Computed values

Task: estimate the HSE06 hybrid DFT result for Nb.
Answer: density of states within about 0.2 eV of the Fermi energy 1.200 states/eV per atom and average Fermi velocity 7.000 10⁵ m/s

Q: What does r2SCAN meta-GGA give for trigonal La2Pd3NiAl2 (P3m1)?
A: The density of states within about 0.2 eV of the Fermi energy is 0.574 states/eV per atom.

Task: estimate the DFT (PBEsol) result for tetragonal SrRuSn3 (I4mm).
Answer: density of states within about 0.2 eV of the Fermi energy 0.708 states/eV per atom, free-carrier plasma energy averaged over all directions 3.677 eV, bare in-plane plasma frequency ωp,ab 3.632 eV, ħω_p,c 3.767 eV, product of resistivity and electron mean free path, averaged over directions 15.46 10⁻¹⁶ Ω m² and product of resistivity and electron mean free path in the ab plane 15.02 10⁻¹⁶ Ω m²

Q: What does r2SCANh give for tetragonal ordered Sn0.125Ge0.125Si0.75 (P-42m)?
A: The calculated min. direct gap is 0.738 eV.

Task: estimate the SOGGA11 result for trigonal ordered Cd0.75Hg0.25S0.25Te0.75 (P3m1) (uniaxially strained by -1% along [11-20]).
Answer: lowest zone-center optical phonon frequency (negative if imaginary) 22.03 cm-1

Q: What does PBEsol+D3(BJ) give for monoclinic Hg2Ge2Bi3As (C2) (remark: doubtful: it includes the strain energy of another functional's geometry)?
A: The formation energy per atom is 0.22 eV per atom.

Q: What does WC give for orthorhombic TlHBr (Immm)?
A: The formation energy per atom is -0.61 eV per atom.

Task: estimate the DFT (PBEsol) result for CsPdO6Cl (P312) (remark: without LO-TO splitting).
Answer: highest phonon wavenumber at q = 0 (without LO–TO splitting) 709 cm-1

Task: estimate the r2SCAN+SOC result for tetragonal TiZr2 (I4/mmm) (lattice fixed to that of HfZr2).
Answer: density of states within about 0.2 eV of the Fermi energy 1.763 states/eV per atom and average Fermi velocity 2.431 10⁵ m/s

Q: What does r2SCAN meta-GGA give for Mg2Ni (I4/mcm)?
A: The a is 6.176 Å, the cell length c is 5.287 Å, the mass density is 3.535 g/cm3 and the average nearest-neighbor distance ⟨dNN⟩ is 2.632 Å.
In experiments on Mg2Ni (hexagonal, P6222), the density is 3.43 g/cm³ (calculated from unit cell).

Q: What does PBEsol+DMFT give for orthorhombic Mn2InGa2 (Cmmm) (remark: not the ground state)?
A: The largest long-lived d-shell local moment in the paramagnetic state is 2.940 μ_B and the max. instantaneous d moment is 3.228 μ_B.

Q: What does r2SCAN+rVV10 give for Se2S (C2) (remark: doubtful: it relaxed to a cell whose proportions differ from the given one's by over 8%)?
A: The volume is 26.0 A^3/atom.